Computed values

formula  space group  system  theory  remark  result
m-HfO2  -  Zr(Hf)-F(O), 0 charge state, spin-1/2, at the O site with 3 Hf neighbors at an average distance of 2.08 Å, near-C1 symmetry  DD-PBE0 on HSE06 geometries  -  total net spin on fluorine atoms 0.05 electrons; total net spin on hafnium atoms 0.17 electrons; total net spin on oxygen atoms 0.26 electrons; total net spin on zirconium atoms 0.52 electrons
the reactant complex of the gas-phase protolysis Ti(NH2)2Br2 + NH3 → Ti(NH2)3Br + HBr  -  singlet  ωB97X-D3(BJ)  -  H-Br bond distance (bond that forms during the reaction) 3.08 Å; Mayer bond order (MBO) of the H–Br bond created during the reaction 0.00
reaction NiCp(NO)* → Ni(NO)* + (Cp)* on Ni/Si-terminated NiSi(111) precovered with 2.6 N(CH3)2 per nm²  -  lateral cell area: 1.16 nm²  rev-vdW-DF2  this method missed its lab check on clean surfaces' barriers; the layer rearranges into a higher form than its reference, and a lower one may exist; an adsorbed state may be short-lived; the path may rise further; only an estimate, as no saddle converged  Ea from the adsorbed reactant 1.52 eV
Ta2O5 glass  -  one Ne atom, most favorable site in one cell, center to nearest glass atom 2.6 Å before insertion, shortest contact after insertion 2.66 Å for Ne–O  PBE0-D3(BJ) on r2SCAN+rVV10 geometries  not checked against measurements; a learned potential made the glass  gas insertion energy E_ins (w.r.t. the free gas, negative for binding) 0.02 eV
amorphous Ga-Zn oxide (Ga:Zn = 1:1)  -  Zn atom (bonded to 4 O; 3.97 Å from the defect) at an O vacancy holding two H (charge +2; as one H on metal and a hydroxyl; the missing O was bonded to 2 Ga and 1 Zn; nearest metals Zn at 1.7 Å, Ga at 1.8 Å, Ga at 3.0 Å, Ga at 3.1 Å and Ga at 3.6 Å)  HSE06 on r2SCAN geometries  such values missed their lab check; a learned potential made the glass; includes a lasting rearrangement of the glass  ⁶⁷Zn quadrupole coupling C_Q (eQV_zz/h) 15.9 MHz
amorphous phase of Ti72Si18C10  -  static configuration from a melt quench  LDA + Kubo-Greenwood on PBEsol geometries  the same calculation in r2SCAN missed its lab check on glasses; a learned potential made the glass  ρ_res 183 uOhm cm
rock-salt MgO with 1 Al for Mg and 1 Li for Mg in 16 formula units  -  lowest arrangement found, stress-free, space group I4/mmm, pseudocubic axes a ≤ b ≤ c  DFT-LDA  not checked against measurements  unit-cell dimension a 4.137 Å; b 4.137 Å; unit-cell edge length c 4.150 Å; V per formula unit 17.75 Å^3
Mo–cyclo[CCHCHCHCHCH] fragment on the Mo(321) surface carrying 7.2 preadsorbed C atoms per nm²  -  lateral cell area: 1.11 nm²  rev-vdW-DF2  the surface itself rearranges; the layer rearranges into a higher form than its reference, and a lower one may exist  adsorbate net charge from Bader charge analysis -0.98 e
SiO2 on the basal planes of 4H-SiC  -  Si atom (bonded to 4 C at 1.78 to 1.93 Å; 2.3 Å from the defect's centre; 4.4 Å into the 4H-SiC from the interface at the Si face (0001) of 4H-SiC) at a Si vacancy (charge -2; 5.8 Å into the 4H-SiC from the interface at the Si face (0001) of 4H-SiC) in a stack  PBEsol ΔSCF on HSE06 geometries  atoms' shifts narrowly missed their lab check; one small model of the interface; the frozen core made Si's shifts 12% too large in test molecules  Si 2p XPS peak shift toward higher binding energy relative to the mean line inside defect-free 4H-SiC -0.76 eV; initial-state term of the Si 2p XPS chemical shift, measured from the mean peak position within the 4H-SiC of the defect-free model -0.74 eV; final-state shift ΔE_final(Si 2p) vs. the mean line inside defect-free 4H-SiC -0.02 eV
Li/Si co-substituted AlN in the layered hexagonal phase, kept flat, with cation-site fractions of 8.33% and 16.7%, respectively  -  stress-free, Al36Si8Li4N48 SQS supercell, one configuration  DFT (PBEsol)  not checked against measurements  a-axis length 3.288 Å; cell parameter c 4.093 Å
cleavage of the Ge-H bond of GeH2(GeH3)-H (a cluster model of germanium) by OH⁻ with N(CH3)4⁺ in aqueous solution  -  3 more waters included explicitly, 1 mol dm⁻³ etchant with its components already associated, proceeds directly with no adduct  LC-ωPBE-D3(BJ)/SMD//B3LYP-D4  this method missed its lab check; in ωB97M-V/SMD it lies below a neighboring minimum, so is no barrier from that side  Gibbs free energy change from the isolated reactants to the second transition state (hydrogen transfer) at 25 °C 113.2 kJ/mol
HfZrO4  Cmmm, orthorhombic  Pd(i) defect  DFT (r2SCAN)  the spin is unsure; a lower state may be missing  local magnetic moment on the Pd atom in charge state +3, within its PAW sphere 0.57 Bohr magnetons; local magnetic moment on the Pd atom in charge state +1, within its PAW sphere 0.65 Bohr magnetons
monoclinic ZrO2  P21/c  Li on Zr's site, charge -1, atom: Zr with 6 O at 2.05 to 2.23 Å, 3.7 Å from the defect  DFT (r2SCAN)  -  QTAIM atomic charge of Zr in the ground state 2.62 e; change in Zr Bader charge relative to the perfect crystal -0.04 e
amorphous SiO2 (4.1 F nm⁻²)  -  etch step (*O)SiF3 + Cl(g) → *O• + SiClF3(g) (Cl• breaking the last Si-O back bond, from the Si side; once the site has reacted with 2 HF), site with one Si atom initially bonded to three F (1.56, 1.57, 1.57 Å) and one O (1.60 Å), 1.45 nm² surface cell  r2SCAN+rVV10  this method missed its lab check on barriers; one patch of a glass that a learned potential made; one site of one small amorphous model; semilocal DFT tends to lower or remove radicals' barriers; the surface is metastable, as it has a lower form  reaction barrier with respect to the adsorbed reactant 1.40 eV; Ea,rev (from the adsorbed products) 0.21 eV; Ea,overall (largest rise from any state to a later one, incl. desorption) 1.75 eV
amorphous In-Ga-Zn oxide (In:Ga:Zn = 3:1:1)  -  O atom (bonded to 2 In, 1 Ga and 1 Zn; 3.22 Å from the defect) at an O vacancy holding one H (charge +1; as H on metal; the missing O was bonded to 3 In and 1 Zn; nearest metals In at 2.1 Å, In at 2.2 Å, Zn at 2.6 Å, In at 2.7 Å and Zn at 2.9 Å)  DFT (r2SCAN)  such values missed their lab check; a learned potential made the glass  nuclear quadrupole coupling constant C_Q of ¹⁷O -2.08 MHz; EFG asymmetry parameter η 0.77
the reaction CH3CH2I* → C2H5* + I* on Ru(0001) precovered with 1.3 dmpd per nm²  -  1.59 nm² cell, dmpd: 2,4-dimethylpentadienyl  optB88-vdW//rev-vdW-DF2  not checked against measurements  reaction energy at infinite separation of the adsorbed species -1.46 eV
reaction 6/13 ZrAl3(s) + Al(CH3)2Cl(g) → 0.5128 Al4C3(s) + 1/3 AlCl3(s) + 6/13 ZrC(s) + 3 H2(g)  -  -  RPBE//rev-vdW-DF2  this method missed its lab check, putting depositions too far uphill  electronic reaction energy ΔEr 1.14 eV; Gibbs free energy change at 200 °C for gaseous reactants and products each at 1 bar 0.07 eV; Gibbs free energy change at 300 °C for gaseous reactants and products each at 1 bar -0.05 eV; Gibbs free energy change at 400 °C for gaseous reactants and products each at 1 bar -0.17 eV
HfC  Fm-3m, cubic  V_Hf–B complex  RPBE on rescaled r2SCAN geometries  not checked against measurements; the lone vacancy reconstructs, with host C displaced off the lattice sites  common logarithm of the vacancy content per matrix atom that puts half of the B in B–vacancy complexes at 100 °C -62.1; common logarithm of the vacancy content per matrix atom that puts half of the B in B–vacancy complexes at 400 °C -34.3; common logarithm of the vacancy content per matrix atom that puts half of the B in B–vacancy complexes at 800 °C -21.5
bixbyite In2O3  Ia-3  N on O's site  DFT (r2SCAN)  the spin is unsure  no. of unpaired e⁻ (charge +5) 0.0
La-doped m-Hf0.25Zr0.75O2 (P21/c), 6.25 cat% La, with 1.56% compensating O vacancies  -  stress-free, Zr23Hf7La2O63 SQS supercell, one configuration  r2SCAN+rVV10  -  mean Bader charge on La atoms 2.14 e; mean Bader charge on Zr atoms 2.68 e; mean Bader charge on Hf atoms 2.72 e; mean Bader charge on O atoms -1.35 e
GaAs  -  P(i) defect, 1×10²⁰ cm⁻³ of defects in the -1 charge state, neglecting phonon-carrier scattering  HSE06 (partly with r2SCAN force constants) + T-matrix and Boltzmann transport  the same calculation in r2SCAN missed its lab check on dopants that give free carriers; the defect's scattering is probably a little low; from a small supercell, whose images affect the defect strongly  300 K lattice thermal conductivity with phonon MFPs boundary-limited to 20 nm 5.24 W m-1 K-1; 300 K lattice thermal conductivity with phonon MFPs boundary-limited to 100 nm 9.23 W m-1 K-1; 300 K lattice thermal conductivity with phonon MFPs boundary-limited to 1000 nm 14.0 W m-1 K-1
Ti  P63/mmc, hexagonal  free-standing (10-11) slab, 1.78 nm thick,, 16 atomic layers, both surfaces Ti-terminated and cleaved 0.37 Å above the next layer, T = 300 K, transport along [1-210]  RPBE on rescaled r2SCAN geometries  not checked against measurements; functionals differ widely on its moments  width-normalised ballistic conductance for a chemical potential shift of -0.2 eV 12.9 G₀/nm; width-normalised ballistic conductance for a chemical potential shift of -0.1 eV 13.5 G₀/nm; width-normalised ballistic conductance for a chemical potential shift of +0.1 eV 13.2 G₀/nm; width-normalised ballistic conductance for a chemical potential shift of +0.2 eV 14.9 G₀/nm
NH2NH on Cp-precovered Ir(211) (1.6 Cp/nm²)  -  lateral cell area: 1.82 nm²  RPBE//rev-vdW-DF2  the same calculation in rev-vdW-DF2 missed its lab check on clean surfaces  formation energy w.r.t. NH3(g) + H2(g) 1.19 eV
CH2CNH adsorbed on Al-terminated NiAl(100)  -  -  detailed balance with unit sticking on RPBE//rev-vdW-DF2  the same calculation in rev-vdW-DF2 missed its lab check on binding energies  base-10 logarithm of the desorption rate constant in s⁻¹ at 200 °C -8.2; base-10 logarithm of the desorption rate constant in s⁻¹ at 300 °C -3.5; base-10 logarithm of the desorption rate constant in s⁻¹ at 400 °C -0.3
decomposition of Si3H8* to SiH3SiH2SiH2* and H* on the Sc/Si-terminated (010) surface of ScSi indexed with c < a < b  -  -  harmonic transition-state theory on RPBE//rev-vdW-DF2  an adsorbate has partly split; it probably has a faster way to split  log10 of the reverse rate constant in s⁻¹ at 300 °C, per site at unit coverages 8.9
polar Pca2₁ phase of HfO2 with 12.5 cat.% Ti  -  ε = -2% (biaxial), (111) film, Hf28Ti4O64 SQS supercell, uniform P reversal, oxygen moving across the cation planes via a Pbcm structure  DFT-LDA  the same calculation in r2SCAN+rVV10 missed its lab check; real films switch at far lower fields  theoretical intrinsic coercivity from the steepest slope of the polarization-reversal path, forward 15.5 MV/cm; intrinsic coercive field for backward switching, from the steepest slope of the energy path 15.0 MV/cm
cubic Y2O3  Ia-3  Cu on Y's site, charge +1, spin 1/2, on the Y site with 6 O at a mean 2.28 Å, about C1 symmetry, nucleus: O with 4 Y at 2.28 to 2.37 Å, 2.7 Å from the atom with the most spin  hybrid DFT (HSE06)  -  site-projected net spin of p character (PAW sphere) 0.097 electrons
free-standing 2H-phase MoTe2 monolayer with one Te atom replaced by CH3  -  -  rev-vdW-DF2  the same atoms are lower as another defect; a lower bound, as the guest's own compounds aren't counted; not checked against measurements  ΔHf of the neutral defect, Mo-rich, C referenced to graphite and H to H2 gas 1.88 eV; ΔHf of the neutral defect, Te-rich, C referenced to graphite and H to H2 gas 2.15 eV
C adatom overlayer on Rh(100)  -  lateral cell area: 1.16 nm²  RPBE//rev-vdW-DF2  the surface itself rearranges; the thin slab's top layer has slid  mean reaction energy per adsorbate for forming the adlayer from CH4(g) and H2(g), at 13.8 nm⁻² 1.74 eV; mean reaction energy per adsorbate for forming the adlayer from CH4(g) and H2(g), at 17.2 nm⁻² 1.90 eV
Cl on O's site in amorphous InGaZnO4 (cooled at 270 K/ps)  -  at an O site originally bonded to Zn at 1.87 Å, Zn at 1.98 Å, In at 2.08 Å, In at 2.22 Å  hybrid DFT (HSE06)  a learned potential made the glass; not checked against measurements; one site in one model; includes a lasting rearrangement of the glass  Fermi level, counted upwards from the conduction band minimum, at which the ion takes two electrons and parts into a neutral O vacancy and a distant ion (charge +1) 0.52 eV
gaseous MoO2(OiPr)  -  name: isopropoxodioxomolybdenum  CCSD(T)//ωB97X-D3(BJ)  not checked against measurements  vertical ionisation energy (VIE) 8.60 eV; adiabatic ionisation energy 8.33 eV; vertical EA 1.57 eV; electron affinity E(optimized neutral) − E(optimized anion) 1.86 eV; anion VDE 1.90 eV
bare Cu2O(111)  -  C atom (in C2H5Zn; bonded to 3 H and C, and to Cu of the surface) of reacted ZnEt2 (split into C2H5Zn (on Cu and O) and C2H5O (with O from the slab, with no bond to the surface)), coverage 0.81 per nm²  r2SCAN+rVV10  another termination may be more stable; the surface is metastable, as it has a lower form; includes a rearrangement of the slab; other products may be lower  d_min(C–H) 1.09 Å; maximum C–H bond length 1.12 Å; C–C bond length 1.53 Å; C(adsorbate)-Cu(surface) bond distance 2.24 Å; vertical position with respect to the top non-H surface atom prior to adsorption 1.6 Å